First-principles data

Calculations on an In atom (bonded to 5 O at 2.01 to 2.21 Å) in amorphous phase of In-Ga-Zn-O with 3:1:1 cation stoichiometry (defect-free, melt-quenched sample 6) with HSE06 on r2SCAN geometries (remark: such values missed their lab check, which had only other elements; a learned potential made the glass; the sign means little, as η is near 1) yield a nuclear quadrupole interaction constant C_Q(¹¹⁵In) of 258 MHz. Calculations on the aqueous cleavage of the Si-O bond of SiH2(SiH3)-OH (a cluster model of silicon) by acid hydrolysis with H3O⁺ (with 3 extra explicit water molecules and 1 M etchant, via an associative route) with ωB97M-V/SMD//B3LYP-D4 (remark: this method missed its lab check; in ωB97M-V/SMD it lies below a neighboring minimum, so is no barrier from that side; probably too high, as the hydronium must stay beside the bond) yield a ΔG at 25 °C from the separated reactants to the first transition state (Si–O bond formation with hydrogen transfer) of 39.9 kJ mol⁻¹ and a Gibbs free energy of TS2 (Si–O bond cleavage with H transfer) relative to the separated reactants at 25 °C of 47.2 kJ mol⁻¹. Calculations on GB diffusion of N in the Σ5 (310)[001] symmetric tilt GB of fcc Ir with RPBE (remark: the same calculation in r2SCAN missed its lab check) yield a substitutional nitrogen energy relative to the most stable nitrogen state there of 0.81 eV and an energy of interstitial N above the most favourable N configuration there of 0.00 eV. Calculations on F at a subsurface interstitial site of Ru(10-11) (F coverage of 1.5 atoms/nm², most favorable site 2.15 to 4.3 Å beneath the surface) with rev-vdW-DF2 (remark: this method missed its lab check on pure metals; metastable, as a structure with a displaced host atom lies lower) yield an E_abs of F (gas ref. HF − 0.5 H2, exothermic negative) of 5.66 eV and an E_rel with respect to F_ads of 6.26 eV. With r2SCAN+rVV10, we obtain for Mg3/4H-SiC(0001):H (one H on each top-layer Si) (lowest-energy flat-lying configuration) a shortest Mg-Mg distance in the cluster of 3.19 Å, a nearest-neighbor distance to a surface H atom of 3.16 Å, a qB(cluster) of 0.15 e, a total Hirshfeld spin moment of the cluster of 0.0 μ_B and a cluster/support interaction energy with the isolated cluster kept at its adsorbed geometry (positive for attraction) of 0.40 eV. Calculations on H-decorated O vacancy near the interface of amorphous HfO2 on amorphous Al2O3 (z = 0.9 Å into amorphous Al2O3, with z = 0 at interface 1) with TASK (remark: one site in one model; a metastable level in HSE06; the same calculation in HSE06 missed its lab check) yield a (+1/0) charge transition level above the VBM of amorphous HfO2 of 4.78 eV. Calculations on the aqueous cleavage of the Si-C bond of Si(OH)F2-CH3 (a cluster model of a low-k organosilicate) by F⁻ with NH4⁺ (3 further explicit waters, etchant at 1 mol/L, its parts already together, an alternative to the lowest path found, associative path) with ωB97M-V/C-PCM//B3LYP-D4 (remark: this method missed its lab check) yield a Gibbs free energy of activation ΔG‡ at 25 °C for the greatest climb from the reactants or any previously reached minimum of 149.3 kJ mol⁻¹. Calculations on an O atom (bonded to 1 H at 1.01 Å, 1 Ti at 2.05 Å and 2 Hf at 2.33 to 2.34 Å; bonded to the added H; 2.2 Å into the monoclinic HfO2(010) from the electrode's outer plane) at H on O's site (2.0 Å into the monoclinic HfO2(010) from the electrode's outer plane) in a stack of monoclinic HfO2(010) between TiN(001) electrodes with 7.5 more O per nm² with LAK ΔSCF on r2SCAN geometries (remark: atoms' shifts narrowly missed their lab check; one small model of the interface; includes a wider rearrangement of the stack; atoms move off their sites; the oxide's binding energies are probably too high) yield a Fermi-level-referenced O 1s binding energy (calibrated with one measured line) of 531.11 eV. Calculations on the reaction SnCl2(g) → SnCl2* (addition to dangling bonds; the Sn atom bridges the two sites) at the two atoms of one dimer (bare Ge and bare Ge) on clean Ge(001)-2x1 (2.56 nm² slab cell) with rev-vdW-DF2//r2SCAN+rVV10 (remark: not checked against measurements) yield a reaction energy ΔE, separated reactants → product of -0.80 eV. With PBEsol, we obtain for the band of the Si-O stretch of OH bonded to Si (mixed with the bend of OH bonded to Si; motion of the slab's own bonds; the higher in wavenumber of 2 such; one mode per cell) at the reacting site before the step O-SiMe3* + SiH2Cl2 → O-SiH2Cl* + SiMe3Cl (earlier: SiMe3(NMe2) binds at O-H and loses NMe2 as HNMe2) on α-cristobalite SiO2(101) with 4.9 single silanols per nm² (1.6 nm² cell) (remark: not checked against measurements; rough, from few k-points) an integrated IR absorption intensity per cell, summed over both in-plane polarisations of 39 km/mol. Calculations on Be in an interstitial position (Be_i) in RuSi (space group Pm-3m, No. 221) with r2SCAN (remark: not checked against measurements) yield a solution energy of Be relative to bulk Be of 4.02 eV. With r2SCAN, we obtain for Ge-substituted GaSb (F-43m, 3.12% Ge occupancy on the Ga site, 5.5×10²⁰ cm⁻³) (periodic dopant array, charge state q = 0, cell fixed to the undoped r2SCAN+rVV10 lattice, no SOC) (remark: not checked against measurements) an energy of the L-point electron valley measured from the conduction-band edge, without doping of 0.194 eV, a change from undoped to doped in the band-edge-referenced energy of the L conduction valley of 0.013 eV, an EΔ − E_CBM (undoped, valley at k = 0.81 kX) of 0.557 eV and a (EΔ − Ec)_doped − (EΔ − Ec)_undoped for the conduction valley at k = 0.81 ΓX of 0.044 eV.